DFT results

Q: What does PBE give for PbI2 (P42/nmc, #137)?
A: The calculated density is 5.86 g/cm³, the decomposition energy ΔEd (compound minus competing phases) is 113 meV/atom and the cohesive energy (E_coh) is 2.42 eV atom⁻¹.
When PbI2 (P-3m1) is measured, the cohesive energy is 2.02 eV per atom (heats of formation). When PbI2 (hexagonal, layered, P-3m1) is measured, the density is 6.2 g/cm³.

Q: What does r2SCAN give for LaRu2Ga2 (I4/mmm)?
A: The calculated density is 8.48 g/cm³, the decomposition energy ΔEd (compound minus competing phases) is 33 meV/atom, the cohesive energy (E_coh) is 4.92 eV atom⁻¹ and the DOS at the Fermi level is 0.68 per eV per atom.

Task: estimate the r2SCAN result for SrMgSbF (P4/nmm).
Answer: calculated density 4.45 g/cm³, decomposition energy ΔEd (compound minus competing phases) 24 meV/atom and cohesive energy (E_coh) 3.89 eV atom⁻¹

Task: estimate the PBE result for K3Zn2F7 (I4/mmm).
Answer: calculated density 3.44 g/cm³, decomposition energy ΔEd (compound minus competing phases) -1 meV/atom and cohesive energy (E_coh) 3.66 eV atom⁻¹

Task: estimate the r2SCAN result for U3Si2C2 (I4/mmm, #139).
Answer: calculated density 11.15 g/cm³, cohesive energy (E_coh) 6.23 eV atom⁻¹ and DOS at the Fermi level 1.11 per eV per atom

Task: estimate the r2SCAN result for Ca2GdAs2 (R-3m, #166).
Answer: calculated density 4.00 g/cm³, decomposition energy ΔEd (compound minus competing phases) 100 meV/atom, cohesive energy (E_coh) 4.08 eV atom⁻¹ and DOS at the Fermi level 0.22 per eV per atom

Q: What does vdW-DF3-opt2 give for IrSbS (Pca21, #29)?
A: The calculated density is 10.24 g/cm³ and the decomposition energy ΔEd (compound minus competing phases) is -96 meV/atom.
Experimentally, IrSbS (pyrite type, P213) has a density of 10.45 g/cm³ (298 K, ordered, X-ray density).

Task: estimate the r2SCAN+rVV10 result for Pb2CdWO6 (Cm, #8).
Answer: calculated density 9.01 g/cm³, decomposition energy ΔEd (compound minus competing phases) 9 meV/atom and cohesive energy (E_coh) 5.08 eV atom⁻¹

Task: estimate the r2SCAN+U result for Rb2CeBr5 (Pnma, #62).
Answer: calculated density 4.18 g/cm³ and decomposition energy ΔEd (compound minus competing phases) -35 meV/atom

Task: estimate the r2SCAN+rVV10 result for NaSO2 (P2/c).
Answer: calculated density 2.53 g/cm³, decomposition energy ΔEd (compound minus competing phases) 186 meV/atom and cohesive energy (E_coh) 4.05 eV atom⁻¹
In experiments on it, the density is 2.37 g/cm³.

Task: estimate the r2SCAN+rVV10 result for SrCaOI2 (C2/m, #12).
Answer: calculated density 4.47 g/cm³, decomposition energy ΔEd (compound minus competing phases) 79 meV/atom and cohesive energy (E_coh) 4.38 eV atom⁻¹

Task: estimate the r2SCAN result for LaFeGe3 (I4mm, #107) (spin-restricted).
Answer: calculated density 7.30 g/cm³, cohesive energy (E_coh) 4.47 eV atom⁻¹ and DOS at the Fermi level 0.48 per eV per atom

Q: What does r2SCAN give for Tl5OsO6 (C2/m)?
A: The calculated density is 10.27 g/cm³, the decomposition energy ΔEd (compound minus competing phases) is 1 meV/atom, the cohesive energy (E_coh) is 3.86 eV atom⁻¹ and the DOS at the Fermi level is 0.24 per eV per atom.

Task: estimate the r2SCAN+U result for Ni2Fe3F10 (C2/m, #12).
Answer: calculated density 4.48 g/cm³ and decomposition energy ΔEd (compound minus competing phases) 18 meV/atom

Q: What does r2SCAN+U give for Li2CrO3 (Fdd2, #43)?
A: The calculated density is 3.76 g/cm³ and the decomposition energy ΔEd (compound minus competing phases) is 24 meV/atom.

Q: What does rev-vdW-DF2 give for monoclinic GeAs (C2/m)?
A: The calculated density is 5.17 g/cm³ and the decomposition energy ΔEd (compound minus competing phases) is -10 meV/atom.
Measurements on it find a density of 5.37 g/cm³ (SiAs type, directly measured density).

Q: What does r2SCAN+rVV10 give for AgHgSCl (P2/m, #10)?
A: The calculated density is 6.47 g/cm³, the decomposition energy ΔEd (compound minus competing phases) is -19 meV/atom and the cohesive energy (E_coh) is 2.56 eV atom⁻¹.

Q: What does r2SCAN give for YMnO3 (P63cm)?
A: The calculated density is 5.16 g/cm³, the decomposition energy ΔEd (compound minus competing phases) is -29 meV/atom and the cohesive energy (E_coh) is 6.21 eV atom⁻¹.
When it is measured, the density is 5.14 g/cm³ (hexagonal, single crystal).

Task: estimate the r2SCAN result for LaRhSn (P-62m, #189).
Answer: calculated density 8.66 g/cm³, cohesive energy (E_coh) 5.15 eV atom⁻¹ and DOS at the Fermi level 0.83 per eV per atom

Q: What does r2SCAN give for Tl2TeO6 (P-31m)?
A: The calculated density is 9.06 g/cm³, the decomposition energy ΔEd (compound minus competing phases) is 159 meV/atom, the cohesive energy (E_coh) is 3.40 eV atom⁻¹ and the DOS at the Fermi level is 0.09 per eV per atom.

Q: What does r2SCAN give for Ti4N (C2/m, #12)?
A: The calculated density is 4.71 g/cm³, the cohesive energy (E_coh) is 5.57 eV atom⁻¹ and the DOS at the Fermi level is 0.48 per eV per atom.

Task: estimate the r2SCAN+rVV10 result for TlLuTe2 (P63/mmc, #194).
Answer: calculated density 7.93 g/cm³ and decomposition energy ΔEd (compound minus competing phases) 5 meV/atom
In experiments on TlLuTe2 (α-NaFeO2 type, R-3m), the density is 7.73 g/cm³ (X-ray density).

Task: estimate the r2SCAN result for KNbWO6 (P2).
Answer: calculated density 5.61 g/cm³, decomposition energy ΔEd (compound minus competing phases) -9 meV/atom and cohesive energy (E_coh) 6.19 eV atom⁻¹

Task: estimate the r2SCAN+U result for CaCoTc2O6 (Pmc21, #26).
Answer: calculated density 5.92 g/cm³ and decomposition energy ΔEd (compound minus competing phases) 44 meV/atom